hexagonal WC (P-6m2, no. 187), randomly distributed Mo_W substitutional defects, concentration 6% on the tungsten sublattice, 2.9 per 100 sites overall | PBEsol | typical nearest-neighbour Mo–Mo separation 5.17 angstrom | typical dNN(Mo→W) 2.82 angstrom | typical dNN(Mo→C) 2.19 angstrom | typical nearest-neighbour W–W separation 2.83 angstrom | typical dNN(W→C) 2.19 angstrom | typical nearest-neighbour C–C separation 2.82 angstrom
Rh (Fm-3m), randomly placed Mo atoms on Rh sites, 12.0 per 100 lattice sites | PBEsol | typical nearest-neighbour Mo–Mo separation 2.82 angstrom | typical dNN(Mo→Rh) 2.62 angstrom | typical nearest-neighbour Rh–Rh separation 2.65 angstrom